{"compound": "KZnScF6", "space_group": "Imma", "method": "DFT-r2SCAN", "d_NN(Zn–F) [Å]": 1.94, "d_NN(Sc–F) [Å]": 2.00, "d_NN(K–F) [Å]": 2.60}
{"compound": "Ba3Ag2In4", "space_group": "C2/m", "method": "DFT-r2SCAN", "d_NN(Ag–In) [Å]": 2.78, "d_NN(Ba–Ag) [Å]": 3.40, "d_NN(Ba–In) [Å]": 3.51}
{"compound": "K4Pb3O8", "space_group": "R-3m", "method": "DFT-r2SCAN", "electric field gradient V_zz at Pb [×10²¹ V/m²]": 27.0, "asymmetry parameter of the electric field gradient at Pb": 0.38}
{"compound": "Rb2CoPdCl6", "space_group": "R-3m", "method": "r²SCAN+U", "formation energy relative to the convex hull [meV atom⁻¹]": 46, "density [g/cm3]": 3.73}
{"compound": "Hf10Ga3Sb3", "space_group": "P-62m", "method": "DFT-r2SCAN", "perceptual lightness L*": 77, "CIELAB red-green coordinate a*": 1, "colour coordinate b*": 0.00, "chroma (C*_ab)": 1}
{"compound": "TmCo3B2", "space_group": "P6/mmm", "method": "DFT-r2SCAN", "d_NN(Co–B) [Å]": 2.05, "d_NN(Tm–B) [Å]": 2.88}
{"compound": "La2CuZnAl6", "space_group": "P4mm", "method": "DFT-r2SCAN", "reflectance at 450 nm [%]": 57, "reflectance at 550 nm [%]": 59, "reflectance at 633 nm [%]": 60, "reflectance at 650 nm [%]": 60}
{"compound": "Tl4HgI6", "space_group": "P4/mnc", "method": "r²SCAN+rVV10", "dE_g/dP [meV/GPa]": -158, "calculated ∂E_g/∂(ln V) [eV]": 3.12, "calculated rate of change of the minimum vertical gap with the natural logarithm of volume [eV]": 3.12, "bulk modulus −V(∂P/∂V) [GPa]": 19.7}
{"compound": "Pd2TiIn", "space_group": "P4/mmm", "method": "DFT-r2SCAN", "size of the Ti NMR quadrupolar coupling C_Q [MHz]": 9.09, "frequency of the uppermost Ti NQR line [MHz]": 1.95, "electric field gradient V_zz at In [×10²¹ V/m²]": -14.2, "asymmetry parameter of the electric field gradient at In": 0.00, "size of the In NMR quadrupolar coupling C_Q [MHz]": 264, "frequency of the uppermost In NQR line [MHz]": 44.0}
{"compound": "Ni6AlGe", "space_group": "P4/mmm", "method": "DFT-r2SCAN", "ε_2 at 3 eV excluding the intraband (Drude) term": 8.4, "ε_2 at 5 eV excluding the intraband (Drude) term": 7.5}
{"compound": "Ra2CrNpO6", "space_group": "Fm-3m", "method": "r²SCAN+U", "formation energy relative to the convex hull [meV atom⁻¹]": 0.0, "density [g/cm3]": 9.38, "ΔE_f with SOC [eV atom⁻¹]": -3.094}
{"compound": "Ta2V4Ga3C3", "space_group": "C2/c", "method": "DFT-r2SCAN", "Bader partial charge averaged over Ta sites [e]": 1.43, "Bader partial charge averaged over V sites [e]": 1.20, "Bader partial charge averaged over Ga sites [e]": -0.68, "Bader partial charge averaged over C sites [e]": -1.88}
{"compound": "Ta2NbSe2S4", "space_group": "P3m1", "method": "r²SCAN+rVV10", "d_NN(Ta–S) [Å]": 2.48, "d_NN(Nb–Se) [Å]": 2.59}
{"compound": "SrNiSnAs", "space_group": "Cmcm", "method": "DFT-r2SCAN", "4d-projected local density of states at the Fermi level per eV per strontium atom": 0.27, "3d-projected local density of states at the Fermi level per eV per nickel atom": 0.63, "5s-projected local density of states at the Fermi level per eV per tin atom": 0.092, "5p-projected local density of states at the Fermi level per eV per tin atom": 0.35, "4s-projected local density of states at the Fermi level per eV per arsenic atom": 0.035, "4p-projected local density of states at the Fermi level per eV per arsenic atom": 0.49}
{"compound": "LaRh2Al9", "space_group": "P6/mmm", "method": "DFT-r2SCAN", "free-carrier plasma energy without interband screening [eV]": 2.38, "lowest plasmon energy [eV]": 15.09, "−ε_1/ε_2 at 633 nm": 0.12, "solar absorptance at zero transmittance [%]": 41, "light transmittance τ_v of a 10 nm layer [%]": 15, "hyperbolic bandwidth [eV]": 0.00}
{"compound": "Cu2GeSiTe4", "space_group": "Fmm2", "method": "r²SCAN+rVV10", "size of the Ge NMR quadrupolar coupling C_Q [MHz]": 7.25, "frequency of the uppermost Ge NQR line [MHz]": 1.19, "electric field gradient V_zz at Si [×10²¹ V/m²]": 0.99, "asymmetry parameter of the electric field gradient at Si": 0.03}